Simulation summary

crystal, case, method, remark, result
amorphous MoO3 with 4.1 OH per nm² (a model of molybdenum's native oxide), "MoCl5 adsorbed on a full inhibitor layer of butylphosphonic acid (bound by BuPO3H2 + OH* → PC4H10O3* + H2O; 3.4 per nm²), less one molecule per cell,, 1.46 nm² cell", HSE06-D3(BJ)//r2SCAN+rVV10, not checked against measurements; includes a rearrangement of the surface; one patch of a glass that a learned potential made; the reference layer relaxed to a lower form, molecular adsorption energy (negative if bound) -1.18 eV
clean Ru(0001), "reaction Ru(tmm)(CO)3 → C7H5O3Ru* + H* (by C-H scission; Ru(tmm)(CO)3 = tricarbonyl(trimethylenemethane)ruthenium) at a full inhibitor layer of butyl(dimethylamino)dimethylsilane (bound by SiMe2(nBu)(NMe2) → SiC8H20N* + ½ H2; 1.9 per nm²), 1.57 nm² supercell", r2SCAN+rVV10, "not checked against measurements; a higher saddle may lie on the way; the inhibitors move aside, over an unknown barrier; the top may be a constrained point on the way into the layer", "transition-state energy (relative to the separated reactants) -0.08 eV; shift of the transition-state energy by the inhibitor (inhibited less uninhibited surface, each at its best site) 3.55 eV"
amorphous SiO2 with 4.1 OH per nm², "reaction O-[C3H9Si]* + TiBr4 → O-TiBr3* + [C3H9Si]Br at a full inhibitor layer of (dimethylamino)trimethylsilane (bound by SiMe3(NMe2) + H* → SiC3H9* + C2H7N; 2.8 per nm²), less one molecule per cell,, 1.45 nm² cell, gas at 10 Pa", transition-state theory on r2SCAN+rVV10, not checked against measurements; one patch of a glass that a learned potential made; the slab has a lower form; with estimated vibrations, log10 of the prefactor of the reaction from the adsorbed state in s⁻¹ (400 °C) 12.8; log10 of the rate constant of the reaction from the adsorbed state in s⁻¹ (400 °C) -1.1
clean Cu(111), "pentakis(dimethylamido)tantalum adsorbed on a full inhibitor layer of aniline (bound by aniline → C6H6N* + ½ H2; 5.4 per nm²), less one molecule per cell,, 1.48 nm² supercell", transition-state theory on optB88-vdW//r2SCAN+rVV10, not checked against measurements; with estimated vibrations, log10 of the rate constant of molecular desorption in s⁻¹ (150 °C) 10.4; log10 of the rate constant of molecular desorption in s⁻¹ (250 °C) 12.2
bare C54 TiSi2(001) surface, "reaction C4H10O3P* + H2O → BuPO3H2 + OH* at a full inhibitor layer of butylphosphonic acid (bound by BuPO3H2 → PC4H10O3* + H*; 3.8 per nm²), 1.57 nm² supercell", RPBE//r2SCAN+rVV10, r2SCAN+rVV10 missed its lab check on layers' densities and losses; the slab has a lower form, reaction energy (from the separated reactants to the adsorbed products) 0.74 eV; reaction energy (from the separated reactants to the separated products) 0.97 eV; desorption energy of the gaseous product 0.23 eV
hydroxylated rutile SnO2 (110) slab with 4.7 terminal OH/nm² and 4.7 bridging OH/nm², "bis(ethylcyclopentadienyl)ruthenium adsorbed on a full inhibitor layer of (dimethylamino)trimethylsilane (bound by SiMe3(NMe2) + H* → SiC3H9* + C2H7N; 2.3 per nm²), 1.29 nm² supercell", r2SCAN+rVV10, sensitive to the slab's thickness, shortest distance from the molecule's Ru to an inhibitor's H 3.19 Å; height of the precursor's Ru above the undisturbed layer's top heavy atom 3.3 Å; net Bader charge of the adsorbed molecule 0.04 e
clean W(110), "reaction Mo(cht)(CO)3 → C10H7MoO3* + H* (by C-H scission; Mo(cht)(CO)3 = tricarbonyl(cycloheptatriene)molybdenum) at a full inhibitor layer of ethanol (bound by EtOH → C2H5O* + ½ H2; 6.7 per nm²), less one molecule per cell,, 1.48 nm² supercell", r2SCAN+rVV10, "an unconfirmed saddle; the inhibitors move aside, over an unknown barrier; the reference layer relaxed to a lower form", Bader charge of the reacting W atom at the transition state 0.37 e; Bader charge of the reacting C atom at the transition state -0.30 e; Bader charge of the reacting H atom at the transition state -0.18 e
clean Mo(110), "reaction MoF6 → MoF6* (between the inhibitors) at a full inhibitor layer of butanal (bound by butanal → C4H7O* + ½ H2; 5.9 per nm²), less one molecule per cell,, at a gas pressure of 10 Pa, in a 1.54 nm² simulation cell", transition-state theory on rev-vdW-DF2//r2SCAN+rVV10, "not checked against measurements; from a constrained structure, not a true saddle; the adsorbed precursor is ionized, so this holds only at about one per cell; the top may be a constrained point on the way into the layer; with estimated vibrations", log10 of the rate constant of the reaction from the adsorbed state in s⁻¹ (400 °C) 6.9
"bare TaN(100) (cubic, distorted)", "MoCl5 adsorbed on a full inhibitor layer of (dimethylamino)trimethylsilane (bound by SiMe3(NMe2) → SiC5H14N* + ½ H2; 1.9 per nm²), less one molecule per cell,, 1.54 nm² supercell", transition-state theory on optB88-vdW//r2SCAN+rVV10, not checked against measurements; its electronic state is in doubt; the ideal slab's distortion is peculiar to this cell; with estimated vibrations, Arrhenius activation energy of molecular desorption (400 °C) 6.96 eV; log10 of the rate constant of molecular desorption in s⁻¹ (250 °C) -47.5; log10 of the rate constant of molecular desorption in s⁻¹ (400 °C) -32.5; log10 of the rate constant of molecular desorption in s⁻¹ (550 °C) -23.0
bare TiN(100), "reaction C5HF6O2* + H2 → Hhfac + H* at a full inhibitor layer of hexafluoroacetylacetone (enol) (bound by Hhfac → C5HO2F6* + ½ H2; 2.8 per nm²), 1.78 nm² cell", r2SCAN+rVV10, an unconfirmed saddle; its electronic state is in doubt, lower bound on the transition state's imaginary frequency 178 cm-1; zero-point correction to the transition-state energy (relative to the separated reactants) 0.19 eV
"amorphous TiO2 with 4.1 OH per nm², carrying the product of O-H* + Ru(chd)(CO)3 → O-Ru(CO)3(chd·H)*", "reaction Ru(CO)3(chd·H)* + H2 → RuH(CO)3(chd·H)* + H* (with that H on an atom that held the fragment), 1.46 nm² supercell", r2SCAN+rVV10, one patch of a glass that a learned potential made, length of the new H-O bond in the product 0.96 Å; length of the new Ru-H bond in the product 1.64 Å
non-crystalline InGaZnO4 with 6.9 surface OH groups per square nanometer, "reaction O-H* + Ru(PhEt)(Et-chd) → O-Ru(Et-chd)(PhEt·H)* (Ru(PhEt)(Et-chd) = (1-ethyl-1,4-cyclohexadiene)(ethylbenzene)ruthenium), at a gas pressure of 10 Pa, in a 1.16 nm² simulation cell", transition-state theory on r2SCAN+rVV10, "this method missed its lab check on sticking probabilities; a higher saddle may lie on the way; a lower path may exist; an unconfirmed saddle; crowded by its periodic images; from a constrained structure, not a true saddle; one patch of a glass that a learned potential made; the slab has a lower form; with estimated vibrations", log10 of the prefactor of the reaction from the adsorbed state in s⁻¹ (250 °C) 12.0; log10 of the rate constant of the reaction from the adsorbed state in s⁻¹ (250 °C) 0.4
"amorphous HfO2 at an OH density of 6.7 per nm² with adsorbed Mo(cht)(CO)2*, formed by loss of CO from Mo(cht)(CO)3", "reaction Mo(cht)(CO)2* + H2 → Mo(cht)(CO)2(H2) (which leaves the surface), 1.19 nm² supercell", ωB97M-V//r2SCAN+rVV10, not checked against measurements; one patch of a glass that a learned potential made; the precursor's own reaction is doubtful; the reference surface relaxed to a lower form; the surface rearranged as it relaxed, reaction energy (from the separated reactants to the adsorbed products) 0.11 eV; reaction energy (from the separated reactants to the separated products) 1.19 eV; desorption energy of the gaseous product 1.08 eV
clean Pt(111), "reaction Ru(tmm)(CO)3 → Ru(tmm)(CO)2* + CO* (Ru(tmm)(CO)3 = tricarbonyl(trimethylenemethane)ruthenium) at a full inhibitor layer of 3-hexyne (bound by hexyne → C6H9* + ½ H2; 3.0 per nm²), less one molecule per cell,, at a gas pressure of 10 Pa, in a 1.67 nm² simulation cell", transition-state theory on optB88-vdW//r2SCAN+rVV10, "not checked against measurements; from a constrained structure, not a true saddle; the top may be a constrained point on the way into the layer; with estimated vibrations", "log10 of the reverse rate constant in s⁻¹ (250 °C) 5.7; log10 of the forward rate per site in s⁻¹, ignoring the reverse reaction (250 °C) 1.1"
H-passivated Si(110) with a single H bonded to every outermost Si atom, "reaction Mo(CO)6 → Mo(CO)5* + CO, 1.25 nm² supercell", optB88-vdW//r2SCAN+rVV10, not checked against measurements, reaction energy (from the separated reactants to the adsorbed products) 0.37 eV; reaction energy (from the separated reactants to the separated products) 0.53 eV; desorption energy of the gaseous product 0.16 eV
non-crystalline Al2O3 with 7.2 surface OH groups per square nanometer, "reaction Mo(CO)6 → Mo(CO)5* + CO at a full inhibitor layer of trimethoxy(phenyl)silane (bound by SiPh(OMe)3 + H* → SiC8H11O2* + CH4O; 1.8 per nm²), at a gas pressure of 10 Pa, in a 1.11 nm² simulation cell", transition-state theory on ωB97M-V//r2SCAN+rVV10, not checked against measurements; one patch of a glass that a learned potential made; the slab has a lower form; with estimated vibrations, log10 of the rate constant of the reaction from the adsorbed state in s⁻¹ (250 °C) -4.6
"disordered RuO2 layer on Ru(0001), with 3.8 OH per nm² (a model of ruthenium's native oxide)", "reaction O-H* + AlMe3 → O-AlMe2* + CH4 (AlMe3 = trimethylaluminium), 1.57 nm² cell", r2SCAN+rVV10, one patch of a glass that a learned potential made; the reference surface relaxed to a lower form, length of the new Al-O bond in the product 1.79 Å
GaN(0001) with 0.75 ML OH + 0.25 ML H2O on the surface Ga atoms, "reaction O-H* + MoO2Cl2 → O-MoOCl2(OH)*, 1.05 nm² supercell", r2SCAN+rVV10, other bonds change too; the polar slab has an unscreened field; the slab has a lower form, length of the new H-O bond in the product 0.98 Å; length of the new Mo-O bond in the product 2.33 Å
amorphous WO3 with 4.1 OH per nm² (a model of tungsten's native oxide), "reaction C5H13O2Si* + H2 → C5H14O2Si + H* at a full inhibitor layer of trimethoxy(propyl)silane (bound by Si(nPr)(OMe)3 + H* → SiC5H13O2* + CH4O; 2.0 per nm²), 1.46 nm² cell", ωB97M-V//r2SCAN+rVV10, r2SCAN+rVV10 missed its lab check on layers' densities and losses; one patch of a glass that a learned potential made, reaction energy (from the separated reactants to the adsorbed products) 1.19 eV; reaction energy (from the separated reactants to the separated products) 2.17 eV; desorption energy of the gaseous product 0.98 eV
adsorbate-free (010) face of NiSi (Miller indices referred to the Pnma cell with b shortest), "bis(ethylcyclopentadienyl)ruthenium adsorbed on a full inhibitor layer of butanethiol (bound by BuSH → C4H9S* + H*; 4.4 per nm²), at a gas pressure of 10 Pa, in a 1.13 nm² simulation cell", transition-state theory on optB88-vdW//r2SCAN+rVV10, not checked against measurements; the slab has a lower form; with estimated vibrations, "log10 of the equilibrium fractional coverage by the intact molecule, ignoring reactions (250 °C) -5.0"
"amorphous Ta2O5 with 4.7 OH per nm², carrying the product of O-H* + MoOF4 → O-MoOF3* + HF", "reaction MoOF3* + H2 → MoHOF2* + HF, 1.27 nm² cell, gas at 10 Pa", transition-state theory on optB88-vdW//r2SCAN+rVV10, not checked against measurements; one patch of a glass that a learned potential made; the precursor's own reaction is doubtful; the slab has a lower form; with estimated vibrations, Arrhenius activation energy of desorption of the gaseous product (250 °C) 0.34 eV; log10 of the rate constant of desorption of the gaseous product in s⁻¹ (250 °C) 12.7
pristine W-terminated WC(0001) surface, "bis(cyclopentadienyl)ruthenium adsorbed, 0.88 nm² supercell", r2SCAN+rVV10, "not checked against measurements; a lower, reacted state exists; the adsorbed molecule has a nearly broken bond", molecular adsorption energy (negative if bound) -2.34 eV
hydroxylated (0001) surface of hexagonal La2O3 with 10.0 OH groups per nm², "reaction [C6H6N]* + MoO2Cl2 → Cl* + [C6H6N]MoO2Cl at a full inhibitor layer of aniline (bound by aniline + OH* → C6H6N* + H2O; 3.3 per nm²), 1.20 nm² supercell", rev-vdW-DF2//r2SCAN+rVV10, "not checked against measurements; from a constrained structure, not a true saddle; the constraint may raise the top; the slab has a lower form; the surface has many forms, and lower ones may exist", transition-state energy (relative to the separated reactants) -0.14 eV; activation barrier (from the adsorbed state) 0.50 eV
β-phase Si3N4 (0001) facet with areal densities [Si-H] = 6.0 nm⁻² and [NH] = 6.0 nm⁻², "reaction Si-H* + MoCl5 → Si-Cl* + MoHCl4, at a gas pressure of 10 Pa, in a 1.50 nm² simulation cell", transition-state theory on HSE06-D3(BJ)//r2SCAN+rVV10, r2SCAN+rVV10 missed its lab check on sticking probabilities; includes a rearrangement of the surface; the adsorbed molecule has a nearly broken bond; with estimated vibrations, Arrhenius activation energy of the reaction from the adsorbed state (250 °C) 1.63 eV; log10 of the rate constant of the reaction from the adsorbed state in s⁻¹ (250 °C) -3.6